With RPBE//rev-vdW-DF2, we obtain for the reaction 2 MoOCl3(g) + 2 SiH4(g) → Mo(s) + MoO2Cl2(g) + 2 SiCl2(g) + 4 H2(g) (remark: this method missed its lab check, putting depositions too far uphill) a ΔE_rxn (electronic) of 0.38 eV, a reaction free energy at 200 °C with each gas at 1 bar of -1.33 eV, a reaction free energy at 300 °C with each gas at 1 bar of -1.65 eV and a reaction free energy at 400 °C with each gas at 1 bar of -1.97 eV. With RPBE//rev-vdW-DF2, we obtain for the reaction Ru(acac)2(CO)2(g) + 6 NH3(g) → Ru(s) + 6 HCN(g) + 6 CO(g) + 13 H2(g) (acac: acetylacetonate) (remark: this method missed its lab check, putting depositions too far uphill) a ΔE_rxn (electronic) of 19.05 eV, a reaction free energy at 200 °C with each gas at 1 bar of 3.77 eV, a reaction free energy at 300 °C with each gas at 1 bar of 1.29 eV and a reaction free energy at 400 °C with each gas at 1 bar of -1.22 eV.